{"formula": "a-InGaZnO₄ at a low density of 5.24 g/cm³", "case": "Ga atom (bonded to 5 O; to 4 O without the defect; 3.01 Å from the defect) at interstitial H (charge -1; as a hydroxyl; nearest metals In at 2.6 Å, Zn at 2.6 Å, Ga at 3.0 Å, Ga at 3.0 Å and Ga at 3.1 Å)", "xc": "r2SCAN meta-GGA", "remark": "not checked against measurements; a learned potential made the glass; metals trap two of the electrons, and in HSE06 such forms are almost never as stable as charge +1; without the cell's charged background, about 0.2 eV higher per unit of positive charge; with the core hole its sign may differ", "initial-state ΔBE(Ga 1s) vs. the Ga mean in the defect-free film [eV]": -0.20, "initial-state Ga 1s core-level shift (CLS) from the same atom's binding energy in the pristine structure [eV]": -0.21}